Calculated properties

According to BEEF-vdW on rev-vdW-DF2 geometries, an ordered monolayer of the phosphonic acid C11H25O3P (R-PO(OH)2 → RPO3H* + ½ H2, R = undecyl) on bare Au(111) substrate (remark: not checked against measurements; without the herringbone reconstruction; a small difference, which magnifies errors) has a ΔE per added molecule (3.43 → 3.92 molecules/nm², ΔE < 0 favorable) of -0.4 eV and a ΔE per added molecule (3.92 → 4.58 molecules/nm², ΔE < 0 favorable) of -0.5 eV.

At the rev-vdW-DF2 level, an ordered monolayer of the silanetriol C10H7F17O3Si (O-H* + R-Si(OH)3 → O-Si(OH)2R* + H2O, R = 1H,1H,2H,2H-perfluorodecyl) on hydroxylated wurtzite ZnO(0001), with 5.6 bridging OH per nm² (remark: not checked against measurements; the polar slab has an unscreened field; the silanes aren't cross-linked; a small difference, which magnifies errors; at one density or more, protons moved, so the layer isn't quite the equation's product; at one density or more, includes a rearrangement of the surface) shows a ΔE per added molecule (2.22 → 2.77 molecules/nm², ΔE < 0 favorable) of -4.4 eV and a ΔE per added molecule (2.77 → 3.70 molecules/nm², ΔE < 0 favorable) of -0.3 eV.

At the optB88-vdW on rev-vdW-DF2 geometries level, an ordered monolayer of the alkyne C14H26 (R-C≡CH → RCC* + ½ H2, R = dodecyl) on bare Ag(111) substrate (remark: not checked against measurements; a small difference, which magnifies errors) shows a ΔE per added molecule (3.97 → 4.63 molecules/nm², ΔE < 0 favorable) of -1.8 eV and a ΔE per added molecule (4.63 → 5.56 molecules/nm², ΔE < 0 favorable) of -1.3 eV.

According to r2SCAN+rVV10 on rev-vdW-DF2 geometries, an ordered monolayer of the carboxylic acid C11H5F17O2 (R-COOH → RCOO* + H*, R = 1H,1H,2H,2H-perfluorodecyl, H* on a surface anion) on bare α-Al2O3(1-102) (remark: not checked against measurements; a small difference, which magnifies errors) has a ΔE per added molecule (2.05 → 2.74 molecules/nm², ΔE < 0 favorable) of -3.9 eV and a ΔE per added molecule (2.74 → 3.08 molecules/nm², ΔE < 0 favorable) of -3.9 eV.

According to rev-vdW-DF2, an ordered monolayer of the silanetriol C12H25F3O3Si (O-H* + R-Si(OH)3 → O-Si(OH)2R* + H2O, R = 12,12,12-trifluorododecyl) on OH/NH-terminated β-Si₃N₄(0001) (6.0 and 6.0 nm⁻², respectively) (remark: not checked against measurements; the silanes aren't cross-linked; the uncoated surface has a lower, rebuilt form; a small difference, which magnifies errors) has a ΔE per added molecule (2.00 → 4.00 molecules/nm², ΔE < 0 favorable) of -0.7 eV.

According to rev-vdW-DF2, an ordered monolayer of the phosphonic acid C18H39O3P (R-PO(OH)2 → RPO3* + H2, R = octadecyl) on bare NiAl(110) (remark: not checked against measurements; a small difference, which magnifies errors; at one density or more, the molecules pull a cation off the surface, and may etch it) has a ΔE per added molecule (3.46 → 4.33 molecules/nm², ΔE < 0 favorable) of -1.1 eV.

At the rev-vdW-DF2 level, an ordered monolayer of the phosphonic acid C11H23O3P (R-PO(OH)2 → RPO3H* + H*, R = undec-10-enyl, H* on a surface anion) on adsorbate-free anatase TiO₂(101) (remark: not checked against measurements; a small difference, which magnifies errors; at one density or more, protons moved, so the layer isn't quite the equation's product) shows a ΔE per added molecule (3.45 → 5.17 molecules/nm², ΔE < 0 favorable) of -2.1 eV.

At the BEEF-vdW on rev-vdW-DF2 geometries level, an ordered monolayer of the thiol C11H25NS (R-SH → RS* + H*, R = 11-aminoundecyl, H* on a surface anion) on clean GaN(101̄0) (remark: not checked against measurements; a small difference, which magnifies errors) shows a ΔE per added molecule (2.43 → 3.04 molecules/nm², ΔE < 0 favorable) of -3.4 eV and a ΔE per added molecule (3.04 → 4.06 molecules/nm², ΔE < 0 favorable) of -3.1 eV.

According to rev-vdW-DF2, an ordered monolayer of the sulfonic acid C10H5F17O3S (R-SO3H → RSO3* + H*, R = 1H,1H,2H,2H-perfluorodecyl, H* on a surface anion) on bare (001) surface of the monoclinic polymorph of HfO₂ (remark: not checked against measurements; the surface may rebuild to a lower form; a small difference, which magnifies errors; at one density or more, includes a rearrangement of the surface) has a ΔE per added molecule (1.90 → 2.53 molecules/nm², ΔE < 0 favorable) of -3.2 eV and a ΔE per added molecule (2.53 → 3.79 molecules/nm², ΔE < 0 favorable) of -3.4 eV.

According to rev-vdW-DF2, an ordered monolayer of the alkyne C8H6 (Si-H* + R-C≡CH → Si-CH=CHR*, R = phenyl) on (110) face of Si with one Si–H bond per top-layer atom (remark: not checked against measurements; a small difference, which magnifies errors) has a ΔE per added molecule (3.19 → 4.79 molecules/nm², ΔE < 0 favorable) of -2.5 eV.

At the rev-vdW-DF2 level, an ordered monolayer of the alkyne C10H18 (R-C≡CH → RCC* + ½ H2, R = octyl) on bare Ni(111) substrate (remark: not checked against measurements; a small difference, which magnifies errors) shows a ΔE per added molecule (3.85 → 4.81 molecules/nm², ΔE < 0 favorable) of -2.4 eV and a ΔE per added molecule (4.81 → 5.50 molecules/nm², ΔE < 0 favorable) of -2.0 eV.

At the rev-vdW-DF2 level, an ordered monolayer of the amine C4H11N (R-NH2 → RNH2*, R = butyl) on bare β-Mo₂N-type tetragonal W₂N(001) (remark: not checked against measurements; the uncoated surface has a lower, rebuilt form; a small difference, which magnifies errors) shows a ΔE per added molecule (3.64 → 5.46 molecules/nm², ΔE < 0 favorable) of -1.4 eV.